DFT results

Task: estimate the rev-vdW-DF2 result for the band of the symmetric Hf-O stretch of O bonded to two Hf (mixed with the skeletal bend at Hf bonded to three Cl and two O; one mode per cell) at the reacting site after the step Hf-O-H* + HfCl4 → Hf-O-HfCl3* + HCl (earlier: HfCl4 binds at O-H and loses Cl as HCl, then H2O replaces the grafted group's Cl with OH, releasing HCl (three times)) on hydroxylated (101) face of α-cristobalite SiO2 with 4.9 OH nm⁻² present as single silanols (1.6 nm² cell) (remark: the product may have lower forms).
Answer: mean length of the stretching bonds 1.964 Å

Task: estimate the r2SCAN+rVV10 result for antipolar orthorhombic (Pbca) ZrO2 with Gd on 6.25% of the cation sites, Ti on 3.12% of the cation sites and compensating vacancies on 1.56% of the O sites (stress-free, one quasi-random Zr29Gd2TiO63 cell).
Answer: volume per cation site 33.96 Å³

Q: What does LAK on r2SCAN geometries give for a Zn atom (bonded to 4 O at 1.92 to 2.02 Å) in a-In–Ga–Zn–O with cation ratio In:Ga:Zn = 5:1:6 (defect-free, quenched sample 2) (remark: such values missed their lab check; a learned potential made the glass)?
A: The quadrupole coupling C_Q of ⁶⁷Zn is -15.6 MHz.

Q: What does r2SCAN+rVV10//rev-vdW-DF2 give for the reaction SiHCH3* → SiCH3* + H* on W(110) (remark: the same calculation in rev-vdW-DF2 missed its lab check)?
A: The activation barrier from the adsorbed reactant is 0.03 eV.

Q: What does r2SCAN+rVV10 give for polar orthorhombic (Pca21) HfO2 with Sr on 3.12% of the cation sites and compensating vacancies on 1.56% of the O sites ((001) film at -1% biaxial strain, one quasi-random Hf31SrO63 cell, single domain, axis 1 the long one and 3 along the polarization as counted from fluorite) (remark: not checked against measurements)?
A: The piezoelectric constant e33 is -1.13 C/m², the piezoelectric constant e31 is -1.10 C/m², the piezoelectric constant e32 is -1.53 C/m², the piezoelectric constant e15 is -0.13 C/m² and the piezoelectric constant e24 is 0.62 C/m².

Q: What does r2SCAN-D4//ωB97X-D3(BJ) give for the unimolecular decomposition of SnCl(NH2)3(g) to Sn(NH2)3(g) and Cl(g) (remark: not checked against measurements)?
A: The bond dissociation energy at 0 K is 3.78 eV.

Task: estimate the optB88-vdW//rev-vdW-DF2 result for the reaction Me-amd* → CH3NC(CH2)NCH3* + H* on Si-terminated MnP-type RhSi(011) (axes b < a < c) (Me-amd: N,N'-dimethylacetamidinate) (remark: not checked against measurements).
Answer: reaction energy (each species adsorbed separately) 0.67 eV

Q: What does r2SCAN-D4//ωB97X-D3(BJ) give for the gas-phase ion-pair formation e⁻ + MoCl3(OMe) → MoCl2(OMe)⁺ + Cl⁻ + e⁻ (remark: not checked against measurements)?
A: The thermochemical threshold energy at 0 K is 7.83 eV.